DFT results

Neutral Ta on the Nb site (TaNb) in ordered Ta0.75Nb0.25C (P-6m2, no. 187) (32-atom simulation cell) was studied in r2SCAN, where its N(E) within ~0.4 eV of E_F equals 0.379 states/eV per atom. The (001) surface plane of CoNiSi2 (P21, no. 4) (4.5 Å slab) was studied in PBE, where its surface energy γ equals 1.29 J m-2. Within PBE, a Se substitutional on Bi (SeBi) (next to 2 La, 7 Li and 1 Y) in Li6LaYBi4 (P2/m, no. 10) (sublattice concentration 1/8) is found to have a lattice constant a of 7.412 angstrom, a unit cell dimension b of 4.636 angstrom, a cell length c of 8.056 angstrom, an average nearest-neighbor distance at the 10-coordinate dopant site of 3.091 angstrom and a relative variation of the volume per atom of -2.677 %. The (11-20) surface of TiTaCN (R3m) (6.1 Å film) was studied in PBEsol, where its N(E) within ~0.2 eV of E_F equals 0.424 states/eV per atom. An In substitutional on Si (InSi) (site 5 of 5) in SnSi5C6 (P3m1, no. 156) (sublattice concentration 1/15) was studied in RPBE (remark: doubtful: it includes the strain energy of another functional's geometry), where its substitution energy equals 3.27 eV. Within LDA, an As substitutional on Sn (AsSn) in Au2AgSn (P-6m2, no. 187) (sublattice concentration 1/8) is found to have a lattice constant a of 4.127 angstrom, a cell length c of 5.518 angstrom, an average nearest-neighbor distance at the 6-coordinate dopant site of 2.643 angstrom and a relative variation of the volume per atom of -1.069 %. Within r2SCAN, the (110) surface plane of titanium (Fm-3m, no. 225) (4.3 Å slab) is found to have a N(E) within ~0.2 eV of E_F of 0.943 states/eV per atom. The (110) surface plane of RuIrZnSn (P4mm, no. 99) (6.6 Å slab) was studied in PBE, where its electron work function equals 4.54 eV. The (100) surface plane of NbWSi4 (C2/m, no. 12) (16.1 Å slab) was studied in PBE, where its mean nearest-neighbour distance equals 2.602 angstrom, its vertical distance between the film's topmost and bottommost nuclei equals 14.47 angstrom and its minimum interatomic distance equals 2.540 angstrom. Within PBEsol, the (110) surface of TiCo (Pm-3m) (4.2 Å film) (remark: doubtful) is found to have a mean nearest-neighbour distance of 2.358 angstrom, a vertical distance between the film's topmost and bottommost nuclei of 2.134 angstrom and a minimum interatomic distance of 2.358 angstrom. Within PBE, the (010) surface plane of HfZr2Ni3Al3 (Amm2, no. 38) (11.8 Å slab) is found to have an electron work function of 3.67 eV. Within PBEsol, the (100) surface plane of monoclinic cobalt monogermanide (C2/m, no. 12) (16.9 Å slab) is found to have a N(E) within ~0.2 eV of E_F of 0.639 states/eV per atom.